First-principles data

compound	space group	system	theory	remark	result
AsGa	-	boron-vacancy pair (B$_{Ga}$–Vac$_{As}$), spin state with total moment 0 μB for defect charge +3 and 1 μB for defect charge +2	HISS	one charge is never the lowest (negative U); such values missed their lab check	photoluminescence linewidth at 0 K for recombination of a conduction-band electron with the defect in charge state +3 0.08 eV
α-Al$_2$O$_3$	-	fluorine-vacancy pair (F$_{O}$–Vac$_{O}$), net spin moment: 0 μB for charge +3, 1 μB for charge +2, metastable defect configuration for charge +2	DD-r²SCAN	the pair isn't bound at some charges; such values missed their lab check	photoluminescence linewidth at 0 K for recombination of a conduction-band electron with the defect in charge state +3 0.77 eV; emission FWHM at 0 K for hole capture in charge state +2 0.80 eV
4H-CSi	#186	carbon-fluorine pair (C$_{Si}$–F$_{i}$), at the h site of Si, total magnetic moment 1 μ_B for q = 0 and 0 μ_B for q = -1, metastable configuration for q = -1	DFT (r2SCAN)	one charge is never the lowest (negative U); the pair isn't bound at some charges; such values missed their lab check	emission FWHM at 0 K for hole capture in charge state -1 0.54 eV